Simulation summary

[DFT-PBE] AgInS2 (space group Pmm2): calculated band gap = 0.2 eV [measured: AgInS2 (phase not stated): band gap = 1.95 eV]
[DFT-PBEsol] Ta2W2Se3STe4, sheet: CBM depth below vacuum = 5.0 eV